| compound | symmetry | method | result |
|---|---|---|---|
| Zn4Se3S | P-43m | r²SCAN+rVV10 | compression modulus 71 GPa |
| trigonal HfSeS | P3m1 | Boltzmann equation in r²SCAN+D4 | r2SCAN BTE coherent share of κ_lat at room temperature 0.52 %; κl,avg (300 K, phonon BTE, r2SCAN) 10.18 W/m-K; mean fractional phonon linewidth ⟨Γ/ω⟩ at room temperature from vdW-corrected r²SCAN 3.2 %; lowest principal lattice thermal conductivity at room temperature from the phonon Boltzmann equation with r2SCAN force constants 1.70 W/m-K; r2SCAN+rVV10 anisotropy ratio (max/min) of the lattice thermal conductivity at room temperature 8.5 |
| trigonal Sr6N3I2Br | P-3m1 | r2SCAN | lattice contribution to the thermal conductivity at room temperature, maximized over direction (Boltzmann equation, r2SCAN functional) 3.37 W/m-K |
| tetragonal PaSc3Pd12 | P4/mmm | the Boltzmann equation for a metal (on r²SCAN's electron-phonon coupling, with PBEsol's spin-orbit correction) | electron MFP at room temperature (r²SCAN, incl. SOC correction if any) 22.6 nm; phonon-limited electrical resistivity at room temperature 12.61 μΩ cm; 300 K resistivity of 8-nm-wide square nanowires from r2SCAN, corrected for spin-orbit interaction where applicable 25.4 μΩ cm; τ_Drude (300 K, r2SCAN, SOC-corrected where applicable) 42.0 fs; r2SCAN electrical resistivity anisotropy ratio (max/min, including any SOC correction) 1.32; ρph(300 K) along the best-conducting direction (r2SCAN, SOC-corrected where applicable) 11.59 μΩ cm |
| rhombohedral BaZnOTe | R3m | evGW0 | theoretical band gap 3.45 eV |
| rhombohedral SrPb3S4 | R-3m | r2SCAN | average volume per atom 27.0 Å³/atom |
| orthorhombic Sc3Al2B2 | Cmmm | r2SCAN | mass density 3.31 g/cc; E_compound − E_competing phases 25 meV per atom; E_coh per atom 5.16 eV per atom; N(EF) 0.30 per eV per atom |
| tetragonal YAuIn2(001) surface | I4/mmm | r2SCAN | γ_surf 0.88 J/m^2 |